Computed values

According to LAK + Landauer transport, hydrogen at the symmetric [1-10] tilt boundary Σ3 (112) of fcc copper (interstitial, 6.39 solute atoms per nm²) (remark: the same calculation in r2SCAN missed its lab check on pure metals' clean boundaries; the solute changed the boundary's structure; may not be converged) has an excess specific resistance relative to the clean boundary of 0.189 fΩ m², an area-normalized resistance of 0.299 fΩ m², a R̄ of 25.2 % and a G/A (Landauer) of 0.8423 ×10¹⁵ S/m².
At the r2SCAN + Landauer transport level, the Co-doped (10-12)[1-210] symmetric tilt grain boundary in hcp Ru (substituting for Ru, 1.46 solute atoms per nm²) (remark: this method missed its lab check on pure metals' clean boundaries; what a magnetic solute adds depends strongly on the functional; the functionals differ on the solute's moment; may not be converged) shows an excess specific resistance relative to the clean boundary of -0.019 fΩ m², an area-normalized resistance of 0.525 fΩ m², a R̄ of 47.8 % and a G/A (Landauer) of 0.9105 ×10¹⁵ S/m².
At the LAK + Landauer transport level, NiAl (CsCl-type) Σ9[1-10](221) STGB with Cl on Ni sites (1.35 solute atoms per nm²) (remark: the same calculation in r2SCAN missed its lab check on pure metals' clean boundaries; a lower structure may exist; may not be converged) shows an excess specific resistance relative to the clean boundary of 0.080 fΩ m², an area-normalized resistance of 1.26 fΩ m², a R̄ of 57.1 % and a G/A (Landauer) of 0.4540 ×10¹⁵ S/m².
At the LAK + Landauer transport level, W-decorated Σ5 (310)[001] symmetric tilt GB in face-centred cubic Rh (substituting for Rh, 4.38 solute atoms per nm²) (remark: the same calculation in r2SCAN missed its lab check on pure metals' clean boundaries; may not be converged) shows an excess specific resistance relative to the clean boundary of 0.145 fΩ m², an area-normalized resistance of 0.647 fΩ m², a R̄ of 60.6 % and a G/A (Landauer) of 0.9375 ×10¹⁵ S/m².
According to PBEsol + spin-orbit coupling + Landauer transport, the fcc Ir Σ9 (221)[1-10] symmetrical tilt grain boundary containing Cl (substituting for Ir, 1.13 solute atoms per nm²) (remark: the same calculation in r2SCAN missed its lab check on pure metals' clean boundaries; may not be converged) has an excess specific resistance relative to the clean boundary of 0.032 fΩ m², an area-normalized resistance of 0.704 fΩ m², a R̄ of 56.9 % and a G/A (Landauer) of 0.8076 ×10¹⁵ S/m².
According to LAK + Landauer transport, interstitial F at the Σ11 (113)[1-10] symmetric tilt grain boundary in fluorite CoSi2 (1.07 solute atoms per nm²) (remark: the same calculation in r2SCAN missed its lab check on pure metals' clean boundaries; may not be converged) has an excess specific resistance relative to the clean boundary of -0.22 fΩ m², an area-normalized resistance of 1.84 fΩ m², a R̄ of 59.4 % and a G/A (Landauer) of 0.3225 ×10¹⁵ S/m².
According to PBEsol + spin-orbit coupling + Landauer transport, the C-doped Σ7 (321)[-111] symmetric tilt grain boundary of bcc W (interstitial, 2.66 solute atoms per nm²) (remark: the same calculation in r2SCAN missed its lab check on pure metals' clean boundaries; may not be converged) has an excess specific resistance relative to the clean boundary of 0.25 fΩ m², an area-normalized resistance of 1.53 fΩ m², a R̄ of 54.3 % and a G/A (Landauer) of 0.3546 ×10¹⁵ S/m².
At the LAK + Landauer transport level, B at the Σ19 (116)[1-10] symmetric tilt grain boundary in bcc Mo (interstitial, 3.27 solute atoms per nm²) (remark: the same calculation in r2SCAN missed its lab check on pure metals' clean boundaries; may not be converged) shows an excess specific resistance relative to the clean boundary of 0.066 fΩ m², an area-normalized resistance of 0.962 fΩ m², a R̄ of 53.5 % and a G/A (Landauer) of 0.5559 ×10¹⁵ S/m².
According to r2SCAN + Landauer transport, S substituting for Cu at the (211) twin boundary in θ-CuAl2 (2.71 solute atoms per nm²) (remark: this method missed its lab check on pure metals' clean boundaries; may include another fault beside the boundary; the solute changed the boundary's structure; may not be converged) has an excess specific resistance relative to the clean boundary of 0.351 fΩ m², an area-normalized resistance of 1.26 fΩ m², a R̄ of 54.6 % and a G/A (Landauer) of 0.4320 ×10¹⁵ S/m².
According to r2SCAN + Landauer transport, Mg substituting for Al at the Σ5 (210)[001] symmetric tilt grain boundary in L12 Al3Sc (2.68 solute atoms per nm²) (remark: this method missed its lab check on pure metals' clean boundaries; may not be converged) has an excess specific resistance relative to the clean boundary of 0.26 fΩ m², an area-normalized resistance of 1.79 fΩ m², a R̄ of 50.8 % and a G/A (Landauer) of 0.2835 ×10¹⁵ S/m².
At the LAK + Landauer transport level, P in place of Ti at the (113) twin boundary in C54-phase TiSi2 (2.79 solute atoms per nm², with a the shortest axis and c the longest) (remark: the same calculation in r2SCAN missed its lab check on pure metals' clean boundaries; may not be converged) shows an excess specific resistance relative to the clean boundary of 0.72 fΩ m², an area-normalized resistance of 2.38 fΩ m², a R̄ of 59.0 % and a G/A (Landauer) of 0.2477 ×10¹⁵ S/m².
According to PBEsol + Landauer transport, Sn-for-Si substitution at the (110) twin boundary of MnP-structure NiSi (2.94 solute atoms per nm²) (remark: the same calculation in r2SCAN missed its lab check on pure metals' clean boundaries; may not be converged) has an excess specific resistance relative to the clean boundary of 0.25 fΩ m², an area-normalized resistance of 1.40 fΩ m², a R̄ of 46.3 % and a G/A (Landauer) of 0.3309 ×10¹⁵ S/m².